Simulation summary

At the the learned potential PET-MAD (at r²SCAN's structures) level, Sc3IrC4 (C2/m) shows a formation energy calculated with a machine-learned force field (MLFF) of -0.625 eV per atom, a MLIP energy relative to the mixture of competing phases of other compositions of -12 meV per atom and a ML-potential pressure P at the DFT lattice parameters of 0.5 GPa.

According to the learned potential PET-OMATPES (at r²SCAN's structures), LuGa (Cmcm) has a formation energy calculated with a machine-learned force field (MLFF) of -0.717 eV per atom and a ML-potential pressure P at the DFT lattice parameters of -0.5 GPa.